First-principles data

| compound | symmetry | system | method | remark | result |
|---|---|---|---|---|---|
| La₃Zn₂Ga | P4/mmm, no. 123 | substitutional Ag on the Zn site, sublattice concentration 1/8 | vdW-DF | doubtful: it includes the strain energy of another functional's geometry | ΔE_sub 0.16 eV |
| TiZr2TaSe8 | C2/m | Te substituting for Se (site 1 of 4), 1 in 16 | MS1 | - | density of states within about 0.4 eV of the Fermi energy 0.336 states/eV per atom |